DFT results

Compound; Functional; Remark; Total dielectric constant (electronic + ionic)
amorphous Ge47Sb6Se27Te20; r²SCAN; a learned potential made the glass; 26.8
amorphous 78.8SiO2–10.9B2O3–10.3P2O5 (mol%); r²SCAN; a learned potential made the glass; 3.93
amorphous Si52N27C11H10 (2.604 g/cm3); r²SCAN; a learned potential made the glass; 12.5
amorphous B37Si32Ca31 oxide; r²SCAN; a learned potential made the glass; 6.77
amorphous As34Te50Se16; r²SCAN; a learned potential made the glass; 21.4
amorphous Ge28As22Sb5Se45; r²SCAN; a learned potential made the glass; 15.1
amorphous 50.3GeO2–14.3Al2O3–22.9ZrO2–12.6SiO2 (mol%); r²SCAN; a learned potential made the glass; 9.73
amorphous Si0.95Mg0.05O1.593N0.238; r²SCAN; a learned potential made the glass; 4.82